Simulation summary

Formula  Space group  Functional  Result
La5ZnGe3  P63/mcm  DFT (r2SCAN)  on-site magnetic moment m_Zn 0.04 μB; on-site magnetic moment m_Ge -0.05 μB
tetragonal Fe1 Pd6 Rh1  P4/mmm  DFT (r2SCAN)  on-site magnetic moment m_Fe 3.56 μB; on-site magnetic moment m_Rh 1.09 μB
monoclinic Ce1 Cl6 In1 Tl2  P2<sub>1</sub>/c  r²SCAN+U  on-site magnetic moment m_Ce 0.99 μB
tetragonal Ga4 Mn1 Rh3  P4/mmm  DFT (r2SCAN)  on-site magnetic moment m_Mn 3.27 μB
trigonal Co1 Gd2 I2 Si1  P3m1  r²SCAN+rVV10  on-site magnetic moment m_Co -1.08 μB; on-site magnetic moment m_Si -0.06 μB
YAcNpO6  P-31c  r²SCAN+U  on-site magnetic moment m_Np 1.05 μB; on-site magnetic moment m_O -0.05 μB
tetragonal Ag1 La2  I4/mmm  DFT (r2SCAN)  on-site magnetic moment m_La 0.30 μB
rhombohedral Co3 Rh1 Zr4  R-3m  DFT (r2SCAN)  on-site magnetic moment m_Rh 0.31 μB
half-Heusler TiIrSn  -  DFT (r2SCAN)  on-site magnetic moment m_Ti 0.60 μB; on-site magnetic moment m_Sn 0.04 μB
triclinic Cs1 Cu1 In1 O18 P6  P-1  DFT (r2SCAN)  on-site magnetic moment m_Cu 0.76 μB
trigonal Ag1 Cd2 Cs3 F9  P-3m1  DFT (r2SCAN)  on-site magnetic moment m_Ag 0.53 μB
Co2Ni5Pd5  C2/m  DFT (r2SCAN)  on-site magnetic moment m_Co 2.16 μB
CuMn7(PO4)12  P1  r²SCAN+U  on-site magnetic moment m_Cu -1.03 μB
orthorhombic Co4 Hf3 Si4  Immm  DFT (r2SCAN)  on-site magnetic moment m_Co 0.56 μB
monoclinic Co1 Fe3  P2/m  DFT (r2SCAN)  on-site magnetic moment m_Co 2.00 μB
SrCa3  Pmm2  DFT (r2SCAN)  on-site magnetic moment m_Sr 0.03 μB
LaMoMnSi2  I-4m2  DFT (r2SCAN)  on-site magnetic moment m_La -0.16 μB; on-site magnetic moment m_Mo -0.60 μB; on-site magnetic moment m_Mn 3.37 μB; on-site magnetic moment m_Si -0.05 μB
cubic Co1 Zn6  Fm-3m  DFT (r2SCAN)  on-site magnetic moment m_Co 1.19 μB
La8SnBi5  I-4  r²SCAN+rVV10  on-site magnetic moment m_Sn -0.05 μB
Sc6FeAl2  P-62m  DFT (r2SCAN)  on-site magnetic moment m_Fe -2.14 μB; on-site magnetic moment m_Al -0.05 μB
monoclinic Tl<sub>2</sub>Fe(SO<sub>4</sub>)<sub>2</sub>·6H<sub>2</sub>O  P2<sub>1</sub>/c  r²SCAN+U  on-site magnetic moment m_Fe 3.48 μB
Tl2CeP2S7  P21/c  r²SCAN+rVV10  on-site magnetic moment m_Ce 0.99 μB
tetragonal Ag2 Cu1 F8 Tl1  I-4  DFT (r2SCAN)  on-site magnetic moment m_Cu 0.75 μB
EuGdAgTe3  P21/m  r²SCAN+rVV10  on-site magnetic moment m_Eu 6.89 μB; on-site magnetic moment m_Gd 7.04 μB